DFT results

Within LAK on r2SCAN geometries, a Ga atom (bonded to 4 O at 1.83 to 1.95 Å) in amorphous In-Ga-O with In:Ga = 1:5 (defect-free, quenched sample 7) (remark: such values missed their lab check; a learned potential made the glass) is found to have a quadrupole coupling C_Q of ⁷¹Ga of 26.0 MHz.

Within LAK on r2SCAN geometries, a Ga atom (bonded to 5 O; 3.34 Å from the defect) at an O vacancy holding one H (charge -1; as H on metal; the missing O was bonded to 1 In and 2 Ga; nearest metals In at 1.8 Å, Ga at 1.8 Å, Ga at 2.4 Å, Ga at 3.2 Å and Ga at 3.3 Å) in amorphous In-Ga-Zn oxide (In:Ga:Zn = 1:4:1) (remark: such values missed their lab check; a learned potential made the glass; metals trap two of the electrons, and in HSE06 such forms are almost never as stable as charge +1; the sign means little, as η is near 1) is found to have a quadrupole coupling C_Q of ⁷¹Ga of -4.4 MHz.

A Ga atom (bonded to 4 O at 1.82 to 1.88 Å) (the higher in coupling of 2 such) in amorphous indium gallium zinc oxide with an atomic ratio of In:Ga:Zn = 2:3:1 (defect-free, quenched sample 8) was studied in LAK on r2SCAN geometries (remark: such values missed their lab check; a learned potential made the glass), where its quadrupole coupling C_Q of ⁷¹Ga equals 14.6 MHz.

Within LAK on r2SCAN geometries, a Ga atom (bonded to 5 O; 3.41 Å from the defect) at an O vacancy holding one H (charge +1; as H on metal; the missing O was bonded to 1 In and 3 Ga; nearest metals Ga at 1.9 Å, Ga at 1.9 Å, Ga at 2.2 Å, In at 2.3 Å and Ga at 3.4 Å) in amorphous In-Ga-O with In:Ga = 1:2 (remark: such values missed their lab check; a learned potential made the glass) is found to have a quadrupole coupling C_Q of ⁷¹Ga of -19.1 MHz.

Within r2SCAN, a Ga atom (bonded to 4 O and 1 H; to 4 O without the defect; 1.90 Å from the defect) at an O vacancy with one H 4.0 Å away (charge -1; as H on metal; the missing O was bonded to 2 Ga and 2 Zn; the metals nearest to the vacant site are Ga at 1.3 Å, Zn at 1.8 Å, Zn at 2.0 Å, Zn at 3.1 Å and Ga at 3.6 Å) in amorphous indium gallium zinc oxide with an atomic ratio of In:Ga:Zn = 1:3:6 (remark: such values missed their lab check; a learned potential made the glass; metals trap two of the electrons, and in HSE06 such forms are almost never as stable as charge +1; includes a lasting rearrangement of the glass) is found to have a quadrupole coupling C_Q of ⁷¹Ga of 13.9 MHz and a field-gradient asymmetry η of 0.65.

Within HSE06 on r2SCAN geometries, a Ga atom (bonded to 5 O; 2.96 Å from the defect) at interstitial H (charge -1; as H on metal; nearest metals Ga at 1.6 Å, Ga at 2.8 Å, Ga at 2.9 Å, Ga at 3.0 Å and Ga at 3.2 Å) in Ga2O3 in the amorphous phase (remark: such values missed their lab check; a learned potential made the glass; usually not the lowest form at this charge) is found to have a quadrupole coupling C_Q of ⁷¹Ga of -15.2 MHz.

Within LAK on r2SCAN geometries, a Ga atom (bonded to 4 O; 3.09 Å from the defect) at interstitial H (charge +1; as a hydroxyl; nearest metals In at 2.5 Å, Ga at 2.5 Å, Ga at 2.7 Å, Ga at 3.1 Å and Ga at 3.1 Å) in amorphous In-Ga oxide (In:Ga = 1:1) (remark: such values missed their lab check; a learned potential made the glass; includes a lasting rearrangement of the glass) is found to have a quadrupole coupling C_Q of ⁷¹Ga of 17.4 MHz.

Within LAK on r2SCAN geometries, a Ga atom (bonded to 4 O; 2.52 Å from the defect) at interstitial H (charge -1; as a hydroxyl; nearest metals Ga at 2.5 Å, In at 2.7 Å, Ga at 2.7 Å, In at 2.9 Å and Ga at 3.1 Å) in amorphous In-Ga-Zn oxide (In:Ga:Zn = 3:1:1) (remark: such values missed their lab check; a learned potential made the glass; it may ionize in a larger cell; metals trap two of the electrons, and in HSE06 such forms are almost never as stable as charge +1; includes a lasting rearrangement of the glass) is found to have a quadrupole coupling C_Q of ⁷¹Ga of -7.3 MHz.

Within r2SCAN, a Ga atom (bonded to 4 O; 3.29 Å from the defect) at an O vacancy holding two H (charge +2; as one H on metal and a hydroxyl; the missing O was bonded to 2 Ga and 1 Zn; nearest metals Zn at 1.7 Å, Ga at 1.8 Å, Ga at 3.1 Å, Ga at 3.3 Å and Ga at 3.3 Å) in amorphous Ga-Zn-O with Ga:Zn = 2:1 (remark: such values missed their lab check; a learned potential made the glass; includes a lasting rearrangement of the glass) is found to have a quadrupole coupling C_Q of ⁷¹Ga of 19.6 MHz and a field-gradient asymmetry η of 0.59.

A Ga atom (bonded to 4 O at 1.83 to 1.88 Å) (the higher in coupling of 2 such) in amorphous In-Ga-Zn oxide (In:Ga:Zn = 1:1:4) (defect-free, quenched sample 5) was studied in r2SCAN with semicore states (remark: such values missed their lab check; a learned potential made the glass), where its quadrupole coupling C_Q of ⁷¹Ga equals 16.8 MHz.

Within HSE06 on r2SCAN geometries, a Ga atom (neighbours O at 1.84, 1.85 and 1.86 Å; H at 1.62 Å; nearest metal Zn at 2.95 Å; 1.62 Å from the defect) at an O vacancy holding one H (charge +1; as H on metal; the missing O was bonded to 1 In, 1 Ga and 1 Zn; nearest metals Ga at 1.9 Å, Zn at 2.2 Å, Zn at 2.7 Å, In at 3.0 Å and Ga at 3.7 Å) in amorphous indium gallium zinc oxide with an atomic ratio of In:Ga:Zn = 2:1:2 (remark: such values missed their lab check; a learned potential made the glass) is found to have a quadrupole coupling C_Q of ⁷¹Ga of -11.0 MHz and a field-gradient asymmetry η of 0.60.

Within LAK on r2SCAN geometries, a Ga atom (bonded to 4 O; 3.54 Å from the defect) at an O vacancy (charge +2; the missing O was bonded to 2 In and 1 Ga; nearest metals Ga at 2.3 Å, In at 2.5 Å, In at 2.5 Å, Ga at 2.6 Å and In at 2.9 Å) in amorphous In-Ga-O with In:Ga = 3:1 (remark: such values missed their lab check; a learned potential made the glass) is found to have a quadrupole coupling C_Q of ⁷¹Ga of 11.9 MHz.

A Ga atom (bonded to 4 O; 3.98 Å from the defect) at an O vacancy with one H 2.5 Å away (charge -1; as H on metal; the missing O was bonded to 2 In and 2 Zn; the metals nearest to the vacant site are In at 1.7 Å, Zn at 1.8 Å, In at 2.1 Å, Zn at 2.3 Å and Ga at 3.4 Å) in low-density amorphous InGaZnO4 (5.24 g/cm³) was studied in r2SCAN (remark: such values missed their lab check; a learned potential made the glass; it may ionize in a larger cell; metals trap two of the electrons, and in HSE06 such forms are almost never as stable as charge +1), where its quadrupole coupling C_Q of ⁷¹Ga equals 5.5 MHz and its field-gradient asymmetry η equals 0.78.

Within r2SCAN, a Ga atom (bonded to 4 O; 3.39 Å from the defect) at interstitial H (charge -1; as H on metal; nearest metals Zn at 1.7 Å, In at 2.0 Å, In at 2.8 Å, Zn at 3.1 Å and Ga at 3.4 Å) in amorphous In-Ga-Zn oxide (In:Ga:Zn = 1:1:2) (remark: such values missed their lab check; a learned potential made the glass; usually not the lowest form at this charge; the sign means little, as η is near 1) is found to have a quadrupole coupling C_Q of ⁷¹Ga of -10.5 MHz and a field-gradient asymmetry η of 0.99.

Within LAK on r2SCAN geometries, a Ga atom (bonded to 5 O; 3.98 Å from the defect) at an O vacancy (charge +2; the missing O was bonded to 4 Zn; nearest metals Zn at 2.3 Å, Zn at 2.5 Å, Zn at 2.7 Å, Zn at 2.7 Å and Ga at 3.3 Å) in amorphous Ga-Zn-O with Ga:Zn = 1:1 (remark: such values missed their lab check; a learned potential made the glass) is found to have a quadrupole coupling C_Q of ⁷¹Ga of 12.7 MHz.

A Ga atom (bonded to 5 O at 1.86 to 2.02 Å) in amorphous Ga-Zn oxide (Ga:Zn = 5:1) (defect-free, quenched sample 7) was studied in LAK on r2SCAN geometries (remark: such values missed their lab check; a learned potential made the glass), where its quadrupole coupling C_Q of ⁷¹Ga equals 9.4 MHz.

Within HSE06 on r2SCAN geometries, a Ga atom (with a share of the trapped electrons; neighbours O at 1.86, 1.88 and 1.95 Å; nearest metal Ga at 2.60 Å; 1.54 Å from the defect) at an O vacancy (charge 0; the missing O was bonded to 1 In and 2 Ga; nearest metals Ga at 1.5 Å, Ga at 1.7 Å, In at 2.7 Å, Ga at 3.3 Å and Zn at 3.6 Å) in amorphous indium gallium zinc oxide with an atomic ratio of In:Ga:Zn = 3:2:1 (remark: such values missed their lab check; a learned potential made the glass; the sign means little, as η is near 1) is found to have a quadrupole coupling C_Q of ⁷¹Ga of 19.9 MHz and a field-gradient asymmetry η of 0.89.

Within r2SCAN, a Ga atom (bonded to 4 O; 3.34 Å from the defect) at an O vacancy (charge +2; the missing O was bonded to 3 In and 1 Ga; nearest metals In at 2.4 Å, Ga at 2.5 Å, In at 2.5 Å, In at 2.6 Å and Ga at 3.3 Å) in amorphous In-Ga-O with In:Ga = 2:1 (remark: such values missed their lab check; a learned potential made the glass; includes a lasting rearrangement of the glass; the sign means little, as η is near 1) is found to have a quadrupole coupling C_Q of ⁷¹Ga of 19.1 MHz and a field-gradient asymmetry η of 0.94.

A Ga atom (bonded to 4 O at 1.83 to 1.86 Å) (the 2nd highest in coupling of 3 such) in amorphous Ga-Zn-O with Ga:Zn = 1:2 (defect-free, quenched sample 4) was studied in r2SCAN with semicore states (remark: such values missed their lab check; a learned potential made the glass), where its quadrupole coupling C_Q of ⁷¹Ga equals 18.1 MHz.

A Ga atom (bonded to 4 O; 3.20 Å from the defect) at an O vacancy with one H 3.9 Å away (charge -1; as H on metal; the missing O was bonded to 1 Ga and 3 Zn; the metals nearest to the vacant site are Ga at 1.6 Å, Zn at 1.6 Å, Ga at 2.0 Å, Ga at 3.2 Å and Ga at 3.3 Å) in amorphous In-Ga-Zn oxide (In:Ga:Zn = 1:3:2) was studied in LAK on r2SCAN geometries (remark: such values missed their lab check; a learned potential made the glass; it may ionize in a larger cell; metals trap two of the electrons, and in HSE06 such forms are almost never as stable as charge +1), where its quadrupole coupling C_Q of ⁷¹Ga equals 13.0 MHz.

A Ga atom (bonded to 4 O; 3.28 Å from the defect) at an O vacancy holding one H (charge +1; as H on metal; the missing O was bonded to 1 In and 2 Ga; nearest metals Ga at 1.7 Å, In at 2.7 Å, Ga at 2.9 Å, Ga at 3.0 Å and Zn at 3.1 Å) in amorphous indium gallium zinc oxide with an atomic ratio of In:Ga:Zn = 1:2:1 was studied in HSE06 on r2SCAN geometries (remark: such values missed their lab check; a learned potential made the glass), where its quadrupole coupling C_Q of ⁷¹Ga equals 18.2 MHz.